First-principles data

- CoNb4Ru5(110) surface [No. 12], slab thickness = 11.9 Å: r2SCAN vacuum work function 4.12 eV
- Co2PdSe12Ta4 [No. 12], two-dimensional (2D) nanosheet, 2-layer stack: MS-B86bl vacuum work function 5.11 eV
- Ga3In3SSe5, Pb_Ga center (next to 1 In, 2 S and 1 Se) in a sheet, substituted fraction x = 1/9: BEEF-vdW vacuum work function 5.23 eV
- Ge2Mn2Yb(100) surface [No. 139], slab thickness = 5.8 Å: r2SCAN (remark: doubtful) vacuum work function 3.83 eV
- AuSb(110) surface [No. 225], slab thickness = 10.0 Å: HSE06 vacuum work function 4.80 eV
- Al2CoNi2(001) surface [No. 139], slab thickness = 7.2 Å: r2SCAN vacuum work function 4.72 eV
- AsSc4Se4(110) surface [No. 87], slab thickness = 12.0 Å: HSE06 vacuum work function 3.57 eV
- Pd2Si2Sr, (100)-oriented film, ~8 Å thick, outermost Pd replaced by Cu: TM vacuum work function 3.81 eV
- Cu2Te [No. 63], two-dimensional (2D) nanosheet, 1 monolayer: r²SCAN+rVV10 (remark: doubtful) vacuum work function 4.36 eV
- RuSnTiV(110) surface [No. 216], slab thickness = 8.9 Å: r2SCAN vacuum work function 4.34 eV
- AgBiSn(100) surface [No. 107], slab thickness = 8.4 Å: HISS vacuum work function 4.21 eV
- OSc(11-20) surface [No. 166], slab thickness = 6.6 Å: N12 vacuum work function 2.46 eV
- Hf2WSi2 [P4/mbm], (100) surface, 9.9 Å film: r²SCAN+SOC vacuum work function 4.11 eV
- Cu4NiPt4, (001)-oriented film, ≈7-Å-thick layer with the outermost Cu substituted by Li, indices in the ordered crystal's lattice basis: HSE06 vacuum work function 4.09 eV
- Se4Ti5(001) surface [No. 87], slab thickness = 5.1 Å: BEEF-vdW vacuum work function 3.91 eV
- IrNi2Rh(100) surface [No. 119], slab thickness = 7.2 Å: r²SCAN+rVV10 vacuum work function 5.27 eV